compound & symmetry & case & method & remark & result \\
\hline
MgCd$_{3}$O$_{4}$ & Pmmm & - & r2SCAN & - & slope of E$_{g}$ versus pressure 13.2 meV/GPa; theoretical volumetric deformation potential of the energy gap -2.00 eV; theoretical direct band gap deformation potential ∂E$_{g}$,dir/∂ln V -2.15 eV; modulus of hydrostatic compression 151 GPa \\
CsLiAlSb$_{2}$ & C2/m & - & r2SCAN+rVV10 & - & theoretical band gap with SOC 0.00 eV \\
Rb3TbY2Te6 & C2/m & - & r2SCAN+rVV10 & 4f levels left out & theoretical energy gap 1.60 eV \\
Ba$_{2}$PtBi$_{2}$ & C2/m & - & r2SCAN+rVV10 & - & bare conduction-electron plasma energy E$_{p}$ 2.35 eV; minimum unscreened plasma energy over polarizations 1.33 eV; lowest plasmon excitation energy 10.72 eV; percentage of solar radiation absorbed by an opaque slab 59 %; T$_{lum}$ (film thickness 10 nm) 40 %; width of the photon-energy range with hyperbolic dispersion 0.00 eV \\
Rb$_{3}$UO$_{4}$ & Cmmm & - & r2SCAN+U shifted to the HSE06 gap & - & direct absorption edge (α = 1 μm⁻¹) 4.24 eV; theoretical absorption edge offset above E$_{g}$ 1.44 eV; direct absorption edge (α = 10 μm⁻¹) 5.10 eV; absorption coefficient at 589 nm from direct transitions 0.00 per μm; maximum theoretical PV efficiency for a 0.5-micrometer-thick absorber (direct absorption only) 0.5 % \\
CsLiHfF$_{6}$ & P$\bar{3}$1c & - & HSE06 & - & theoretical energy gap 9.12 eV \\
V$_{2}$Ru$_{2}$SbAs & Pm & Sb-121 Moessbauer spectrometry & r2SCAN & - & average isomer shift relative to InSb 2.81 mm/s \\
NaIr4P12 & Im-3 & 193Ir Mössbauer spectrum & r2SCAN & - & isomer shift at Ir nuclei with respect to a metallic Ir absorber 0.34 mm/s \\
YAg$_{2}$F$_{6}$ & Immm & - & r2SCAN & - & volume-normalised absorption cross-section of a small spherical particle in water over 400–700 nm 2.3 μm²/μm³; volume-normalised absorption cross-section of a small spherical particle in water over 700–1350 nm 3.9 μm²/μm³ \\
CaLaCu$_{2}$ & P6$_{3}$/mmc & - & r2SCAN & - & mean atoms-in-molecules (AIM) charge on Ca 1.22 e; mean atoms-in-molecules (AIM) charge on La 1.15 e; mean atoms-in-molecules (AIM) charge on Cu -1.19 e \\
Ba$_{2}$N & P$\bar{3}$m1 & - & r2SCAN+rVV10 & - & average QTAIM atomic volume of Ba 40.4 Å^3; average QTAIM atomic volume of N 19.6 Å^3 \\
ZrTi$_{4}$S$_{8}$ & R$\bar{3}$m & - & HSE06 & - & max abs(m) in Ti atomic spheres 0.60 Bohr magnetons \\